With DD-PBE0 on HSE06 geometries, we obtain for a defect pair of a Mn atom occupying a Ga lattice site and an As atom occupying a N lattice site (MnGa–AsN) in α-GaN (charge 0, spin 2, about C3v symmetry, nucleus: Ga with 4 N at 1.94 to 2.01 Å, 4.55 Å from the atom with the most spin) (remark: the isotropic part lacks core polarization) a ⁶⁹Ga isotropic hyperfine coupling of 5.33 MHz and a ⁶⁹Ga anisotropic hyperfine parameter b (A∥ = a + 2b) of 0.33 MHz.